Crystal  System  Theory  Remark  ΔE_FS of a substitutional solute, bulk Al3Sc site to Al3Sc fracture surface (negative if bound) [eV]
Cu substituting for Sc at the coincidence interface of Al3Sc(111) with N-terminated wurtzite AlN(000-1)  one solute per 1.16 nm² of interface, lattice-matched at 4:13 surface cells with a 13.9° twist, mismatch strain of 3.2% and 3.2% taken up by AlN  r²SCAN  not checked against measurements; an idealized interface, with no sites tried inside the AlN; the conductor would break within itself first; the fracture surfaces are metastable  -1.51